Simulation summary

When an O atom (bonded to 2 In and 1 Ga at 1.87 to 2.14 Å) in amorphous InGaZnO4 (defect-free, quenched sample 1) is calculated with LAK on r2SCAN geometries (remark: such values missed their lab check; a learned potential made the glass), the ¹⁷O NMR quadrupolar coupling parameter C_Q is 5.57 MHz.
When the aqueous conversion of [MoO2(C3H4O3)(OH)(H2O)]⁻ (distorted octahedral, singlet, ligand bound by 1 alcohol O and 1 carboxyl O) to [MoO2(C3H4O3)(OH)]⁻ (trigonal bipyramidal, singlet, ligand bound by 1 alcohol O and 1 carboxyl O) (balanced by liquid water; ligand, in any protonation state: L-lactate) is calculated with LC-ωPBE-D3(BJ)/SMD//B3LYP-D4 with no outer waters (remark: not checked against measurements), the standard Gibbs energy difference (products − reactants) at 25 °C is -6.9 kJ mol⁻¹.
When the C_Te defect in 2H-MoTe2 (P6_3/mmc, hexagonal) is calculated with HSE06, the shortest C–Mo bond length, q = -1 is 1.99 Å and the C off-site displacement, q = -1 is 0.98 Å.
We ran B2GP-PLYP-D3(BJ)//ωB97X-D3(BJ) on the gas-phase dissociation GeMe2Cl2 → GeMe2Cl + Cl (remark: not checked against measurements) and found that its bond cleavage energy at 0 K is 4.26 eV.